First-principles data

| crystal | symmetry | system | method | remark | result |
|---|---|---|---|---|---|
| amorphous SiBCN containing 8 atomic percent hydrogen (modeled as Si28B24N54C8H10) | - | reaction B-C + HF → B-F + H-C of one molecule with one B-C bond, at one 1.59 Å bond picked for a low transition state, with the attacked B bonded to 2 N and 1 C, and the leaving C to 3 B and 1 Si at angles of 99°, 116° and 126° to the bond, at the transition state | r2SCAN+rVV10 | the glass is a bond-switching model | imaginary frequency ν‡ with the rest of the glass network frozen 715 cm⁻¹; r(B_attacked–C_leaving) 1.72 Å; internuclear distance r between the attacked boron and the fluorine of the attacking molecule 1.99 Å; distance of the transferred hydrogen atom from the molecule's fluorine atom 1.20 Å; internuclear distance r from the migrating H to the leaving-group C 1.35 Å |
| hydroxylated alpha-phase Al2O3 (0001) with 15.3 × 10¹⁴ bridging OH groups per cm² | - | C atom (in C2H5Zn; bonded to 2 H, C and Zn) of the adsorbed product of the step O-H* + ZnEt2 → O-ZnEt* + C2H6, coverage 0.73 × 10¹⁴ cm⁻² | PBEsol ΔSCF on r2SCAN+rVV10 geometries | not checked against measurements; the product may have lower forms | core-level C 1s binding-energy shift (relative to C bonded to 2 H, C and Zn in gaseous ZnEt2) -1.54 eV |
| gas-phase reaction TaCp(CO)4 → Ta(CO)4 + Cp | - | - | a collision-limit estimate on r2SCAN-D4//PBE0-D3(BJ) with Lindemann falloff | not checked against measurements | log10 of an upper bound on the rate constant in s⁻¹ at 300 °C, in 100 Pa of N2 -23.7 |
| amorphous In-Ga-Zn-O (In:Ga:Zn = 1:1:4) | - | In atom (with a share of the trapped electrons; neighbours O at 2.08, 2.15, 2.24, 2.41 and 2.48 Å; nearest metal Ga at 2.58 Å; 1.77 Å from the defect) at an O vacancy holding one H (charge -1; as H on metal; the missing O was bonded to 1 In and 3 Zn; nearest metals Ga at 1.5 Å, In at 1.8 Å, Zn at 2.5 Å, Zn at 2.6 Å and Zn at 3.3 Å) | LAK on r2SCAN geometries | such values missed their lab check, which had only other elements; a learned potential made the glass; metals trap two of the electrons, and in HSE06 such forms are almost never as stable as charge +1 | ¹¹⁵In C_Q 340 MHz; η_Q 0.89 |
| amorphous In-Ga-Zn-O (In:Ga:Zn = 4:1:1) | - | In atom (neighbours O at 2.09, 2.09, 2.11, 2.14 and 2.17 Å; nearest metal In at 3.14 Å; 2.36 Å from the defect) at an O vacancy (charge +1; the missing O was bonded to 3 In and 2 Zn; nearest metals In at 2.4 Å, Zn at 2.4 Å, In at 2.5 Å, Zn at 2.5 Å and In at 2.6 Å) | r2SCAN | a learned potential made the glass; it may ionize in a larger cell; this form is never the stable one in HSE06 | spin-up minus spin-down s-electron count in the atomic PAW sphere 0.003 electrons; on-site p spin magnetisation within the PAW radius 0.001 electrons; n_d↑ − n_d↓ in the atom's PAW sphere 0.001 electrons |
| first transition state in the aqueous oxidation of the Ge-Si bond of Ge(GeH3)(SiH3)(OH)-SiH3 (a cluster model of SiGe) by H2O2 | - | 3 further explicit waters, etchant at 1 mol/L, multistep oxidation; at this point: Si-O forms and 2 H transfers | ωB97M-V/SMD//B3LYP-D4 | - | Ge(central)–Si(leaving) Wiberg index 0.90; IAO net charge q(Ge) of the central atom 0.27 e; IAO charge on the leaving Si 0.59 e |
| SiH2Cl on Ni/Si-terminated NiSi(111) with preadsorbed acac (1.9 nm⁻²) | - | 1.54 nm² cell, acac: acetylacetonate | rev-vdW-DF2 | - | shortest adsorbate-surface Si-Si bond length 2.28 Å; shortest Si-Ni distance (adsorbate Si, surface Ni) 2.54 Å; shortest H-Ni distance (adsorbate H, surface Ni) 1.68 Å; length of the longest Si-H bond within the adsorbed species 1.59 Å; d_Si–Cl of the adsorbed species 2.09 Å |
| bare (100) face of TiN | - | reaction Ru(chd)(CO)3 → Ru(chd)(CO)2* + CO* (Ru(chd)(CO)3 = tricarbonyl(1,3-cyclohexadiene)ruthenium) at a full inhibitor layer of pyridine (bound by pyridine → C5H4N* + ½ H2; 4.5 per nm²), 1.78 nm² periodic slab, gas held at 10 Pa | transition-state theory on rev-vdW-DF2//r2SCAN+rVV10 | not checked against measurements; a by-product's leaving isn't counted; a higher saddle may lie on the way; from a constrained structure, not a true saddle; its electronic state is in doubt; the product can fall back, so it assumes a further step that takes 1 s; with estimated vibrations | log10 of the net turnover frequency in s⁻¹ at 150 °C, neglecting competing reactions -29.0; log10 of the net turnover frequency in s⁻¹ at 250 °C, neglecting competing reactions -26.4; log10 of the net turnover frequency in s⁻¹ at 350 °C, neglecting competing reactions -24.6 |
| a shorted capacitor of wurtzite Al0.67Sc0.33N (0001) between N-ended TaN(111) electrodes | - | 8 cation planes thick, ordered alloy with zigzag chains of the rarer cation, rock-salt TaN strained to fit the film, abrupt single-domain model | self-consistent HSE06 on r2SCAN+rVV10 geometries | the same calculation in HSE06 missed its lab check; the electrode is strained by up to 5.4%; an electrode reconstructed; a hybrid is unreliable in the metal | electron barrier height for polarization directed away from the interface 1.66 eV; conduction-band offset from the electrode Fermi level (P toward the interface) 1.70 eV; hole Schottky barrier height with polarization pointing away from the interface 2.59 eV; hole barrier Φ_h at the interface with positive bound polarization charge 2.55 eV |
| IrO3 adsorbed on the Ir (111) facet | - | - | optB88-vdW//rev-vdW-DF2 | the same calculation in rev-vdW-DF2 missed its lab check | adsorption energy, with more negative values meaning stronger binding -3.13 eV; formation energy w.r.t. Ir(s) + H2O(g) + H2(g) 3.17 eV |
| amorphous GaZnO_x (Ga/Zn = 1/1) | - | Ga atom (bonded to 4 O; 3.72 Å from the defect) at an O vacancy holding one H (charge +1; as H on metal; the missing O was bonded to 2 Ga and 1 Zn; nearest metals Zn at 1.9 Å, Ga at 2.1 Å, Ga at 2.2 Å, Ga at 3.2 Å and Zn at 3.2 Å) | r2SCAN | not checked against measurements; a learned potential made the glass; without the cell's charged background, about 0.2 eV higher per unit of positive charge; with the core hole its sign may differ | initial-state ΔBE(Ga 1s) vs. the Ga mean in the defect-free film 0.07 eV; initial-state Ga 1s core-level shift (CLS) from the same atom's binding energy in the pristine structure -0.03 eV |
| a Si vacancy near the interface of pseudomorphic Si0.75Ge0.25 on Si(001) | - | 2.1 Å into the Si0.75Ge0.25 from interface 1, at a site bonded to 4 Si | HSE06 | one site in one model; one charge is only metastable; a nearby site is lower; a lower state of another sort isn't counted; this method missed its lab check | +2/+1 trap level above the Si0.75Ge0.25 valence band edge -0.24 eV; E_CBM(Si0.75Ge0.25) − ε(+2/+1) 1.15 eV; (+2/+1) charge transition level above the Si VBM 0.02 eV; E_C − E_t (+2/+1, Si) 1.10 eV; +1/0 trap level above the Si0.75Ge0.25 valence band edge -0.21 eV; E_CBM(Si0.75Ge0.25) − ε(+1/0) 1.12 eV |
| rutile TiO2 with 1 Ba for Ti and 1 O vacancy in 12 formula units | - | lowest arrangement found, stress-free, space group P1, the ideal rutile cell's axes a ≤ b, single domain at 0 K and fixed strain | r2SCAN+rVV10 with PBEsol's Born charges and ε∞ | this method missed its lab check; the rutile cell is probably only metastable; the rutile cell is partly reconstructed; the rutile cell can't hold a distortion that may lower it; the cell is polar, so this may be a frozen ferroelectric's response; undoped rutile TiO2 comes out much too soft | effective dielectric constant along the c axis over a ±1 MV/cm field range 125; field-induced polarization at 1 MV/cm along c (stiffer field polarity) 9.61 μC/cm²; U_stored (1 MV/cm, E ∥ c, stiffer polarity) 4.94 J/cm³; induced polarization P_ind at E = 1 MV/cm (along c, softer polarity) 12.29 μC/cm²; stored energy density at 1 MV/cm along c (softer field polarity) 7.49 J/cm³ |
| ZrO2:Ti (Pca2₁, Ti on 12.5% of cation sites) | - | film orientation (001), biaxial strain +2%, alloy model: one Zr28Ti4O64 SQS, domain state: single, tensor axes: 1 = long axis, 3 = P direction from the fluorite reference | LDA | not checked against measurements | elastic modulus C11 228 GPa; elastic modulus C22 348 GPa; elastic modulus C33 340 GPa; elastic modulus C23 107 GPa; elastic modulus C13 68 GPa; elastic modulus C12 65 GPa |
| the third transition state in the aqueous cleavage of the Si-Si bond of Si(SiH3)F2-SiH3 (a cluster model of silicon) by NH3 | - | 3 further explicit waters, etchant at 1 mol/L, associative path; at this point: 2 H transfers | ωB97M-V/SMD//B3LYP-D4 | - | IAO net charge q(Si) of the central atom 1.60 e; IAO charge on the leaving Si -0.20 e |
| Si nitride Si-N bond cleavage by F⁻ (Si(OH)3-NHSiF3 cluster, water as solvent) | - | with 3 extra explicit water molecules and 1 M etchant, via an associative route | ωB97M-V/C-PCM//B3LYP-D4 | this method missed its lab check | Gibbs free energy of the reactant complex relative to the separated reactants at 25 °C -0.9 kJ/mol; Gibbs free energy of the first transition state (Si-F bond formation) relative to the separated reactants at 25 °C 59.2 kJ/mol; relative Gibbs energy of the intermediate adduct (25 °C, separated reactants taken as zero) 5.1 kJ/mol; G(TS2) − G(separated reactants) for the Si–N bond-breaking step at 25 °C 63.3 kJ/mol; G_rel of the product complex (25 °C, reference: infinitely separated reactants) 2.5 kJ/mol |
| HfZrO4 | Pc, No. 7 | complex formed by interstitial O and Si at the Hf position, ordered alloy, ground-state structure in each charge state | DD-r2SCAN | not checked against measurements | lowest eigenvalue of the elastic dipole tensor in charge state -2, with the Fermi level at the VBM (positive for lattice expansion) -1.4 eV; middle eigenvalue of the elastic dipole tensor, charge state -2, E_F at the valence band maximum (positive for lattice expansion) 5.2 eV; largest eigenvalue of the defect force-dipole tensor at charge -2, with the Fermi level at the valence band edge (positive when the defect expands the lattice) 26.7 eV |
| InGaZnO4 in the amorphous state | - | O atom (bonded to 2 In, 1 Ga and 1 Zn; 3.08 Å from the defect) at an O vacancy (charge +2; the missing O was bonded to 2 In and 2 Zn; nearest metals Zn at 2.2 Å, In at 2.4 Å, In at 2.4 Å, Ga at 3.0 Å and Zn at 3.5 Å) | HSE06 on r2SCAN geometries | such values missed their lab check; a learned potential made the glass; includes a lasting rearrangement of the glass | ¹⁷O quadrupolar coupling constant C_Q 3.12 MHz |
| perovskite cell of 8 SrTiO3 units with 4 of its titanium atoms replaced by hafnium | - | one quasi-random cell, stress-free, space group Cc, pseudocubic axes a ≤ b ≤ c, single domain at 0 K and fixed strain | r2SCAN+rVV10 with PBEsol's Born charges and ε∞ | this method missed its lab check; a very soft mode makes the permittivity uncertain along one axis; the cell is polar, so this may be a frozen ferroelectric's response; omits the quantum motion that keeps real SrTiO3 non-polar | minimum principal static relative permittivity 41.7; middle eigenvalue of the static dielectric tensor 59.0; largest principal static dielectric constant 79.6 |
| Mg-doped rutile TiO2 with 1 Mg replacing Ti and 1 O vacancy per 8 formula units | - | coherent epitaxial (110) film on RuO2, most stable of the arrangements tested, P1 structure | PBEsol | not checked against measurements; for one orientation of the dopants | lowest Γ-point optical phonon frequency (23-atom cell, no LO-TO splitting) 46 cm⁻¹; max. optical phonon freq. at Γ (23-atom cell, no NAC) 845 cm⁻¹ |
| single substitutional Sb impurity in the surface plane of Rh(111) | - | - | r2SCAN+rVV10 on rescaled rev-vdW-DF2 geometries | the same calculation in rev-vdW-DF2 missed its lab check on pure metals; the slab may have a lower magnetic state | energy change on replacing one rhodium atom with antimony drawn from gaseous SbH3 less 3/2 H2, the removed atom going to solid rhodium -3.51 eV; ΔE_seg (this site minus the equivalent site at 4.3 Å depth) -1.74 eV |
| monoclinic ZrO2, space group P21/c, doped with gadolinium (6.25% of cation sites) and containing 1.56% compensating oxygen vacancies | - | on a (001) polar-phase template at +2% epitaxial strain, in its own energetically favored orientation, one Zr30Gd2O63 quasirandom configuration | r2SCAN+rVV10 | not checked against measurements; 4f levels left out | calculated band gap (counting any defect levels) 4.06 eV |
| Al2Sc | Fd-3m, No. 227 | antisite–interstitial pair (Sc_Al + Al_i), lowest-energy configuration found | PBEsol + dilute-defect thermodynamics | not checked against measurements | apparent defect formation energy at 300 °C, stoichiometric composition 4.32 eV; E_f^eff (300 °C, 0.2 at.% excess Al) 5.27 eV; E_f^eff (300 °C, 0.2 at.% excess Sc) 3.37 eV |
| reaction Ni(tmeda)Cl2* + H* → Ni(tmeda)Cl* + HCl* on Ni-terminated δ-Ni2Si(100) (axes b < a < c) | - | tmeda: tetramethylethylenediamine | RPBE//rev-vdW-DF2 | only an estimate, as no saddle converged | E_TS − E_IS, with the reactants adsorbed separately as the initial state 1.24 eV |
| unimolecular decomposition AsFBr2⁻ → F⁻ + AsBr2 in vacuum | - | - | ωB97M-V//ωB97X-D3(BJ) | not checked against measurements | 0 K dissociation energy 2.92 eV |
| interstitial H near the interface of amorphous Hf0.5Zr0.5O2 on amorphous SiO2 | - | 0.1 Å into the amorphous Hf0.5Zr0.5O2 from interface 1, bonded to 1 O at charge +1, bonded to 1 Hf at charge -1 | HSE06 | one site in one model; includes a wider rearrangement of the stack; not converged with the cell's size; its depth differs with its charge; this method missed its lab check; includes rebonding | configuration coordinate displacement ΔQ for the +1/-1 transition 24.6 amu^½ Å |
| rearranged form of amorphous HfO2 with F, after replacing 3.3 O per nm² by 2 F each | - | reaction O(surface) + F2(g) → 2 F(surface) + 1/2 O2(g), 1.20 nm² cell | RPBE//r2SCAN+rVV10 | not checked against measurements; a rebuilt layer, which a real surface needn't reach; one patch of a glass that a learned potential made; the slab may be too thin | mean energy of reaction for building up this coverage from zero -4.25 eV |
| InN | - | C at the In position | r2SCAN with HSE06 band edges + a hydrogenic model with r2SCAN's band mass | an unsure finite-size correction; this method missed its lab check | (1+/0) charge transition level above the VBM 0.67 eV; donor ionization energy (1+/0) 0.01 eV |
| Al3Nb | I4/mmm, No. 139 | interstitial H, D0_22 structure | r2SCAN + defect scattering theory | not checked against measurements; only the initial slope, as a whole at.% may add far less; may not be converged with the cell's size | isotropic average of the dilute-limit defect resistivity per at.% 12.2 μΩ cm per at.%; specific residual resistivity along the a axis (dilute limit) 11.4 μΩ cm per at.%; residual resistivity increase per at.% of defects along [001], dilute limit 13.6 μΩ cm per at.% |
| reaction Rh(CH3CH(CH2)CH3)Cl2* → Rh(CH3C(CH2)CH3)Cl2* + H* on Al/Rh-terminated RhAl(110) | - | - | rev-vdW-DF2 | this method puts whole depositions too far uphill | reaction energy relative to isolated adsorbed species, without coadsorbate interactions -0.35 eV |
| elementary step CNH* → NH* + C* on NiSi2(111) with Si termination | - | - | r2SCAN+rVV10//rev-vdW-DF2 | the same calculation in rev-vdW-DF2 missed its lab check; the surface itself rearranges | activation energy from the adsorbed reactant 1.88 eV |
| a-HfO2 on a-InGaZn4O7 | - | Hf atom (bonded to 6 O at 2.00 to 2.17 Å; 5.7 Å into the amorphous HfO2 from the interface) in a stack | r2SCAN ΔSCF on HSE06 geometries | atoms' shifts narrowly missed their lab check; one small model of the interface; the frozen core made Hf's shifts 21% too large in test molecules | Hf 4f CLS vs. mean BE inside a-HfO2 0.00 eV |